Simulation summary

r²SCAN+rVV10 run on Sc11Ni4Cu9 (Cmmm) finished: formation energy = -0.3 eV per atom